Sc_Ti in orthorhombic GeTiO₄ (space group #65) (1-in-4 replacement) was studied in PBE, where its substitutional energy equals 1.16 eV.